At the r2SCAN on HSE06 geometries level, the complex formed by a F dopant on an O site and the O vacancy in theta-aluminium oxide (C2/m) (charge 0, spin 1/2, on the O site with 3 Al at a mean 1.83 Å and the O site with 3 Al at a mean 1.79 Å, about C1 symmetry, nucleus: F with 3 Al at 1.92 to 2.14 Å, part of the defect, 2.14 Å from the atom with the most spin) (remark: in a test radical the isotropic part was over 25% off the all-electron value) shows a ¹⁹F isotropic hfc constant of 328 MHz and a ¹⁹F dipolar hyperfine coupling T (A∥ = A_iso + 2T) of 23.8 MHz.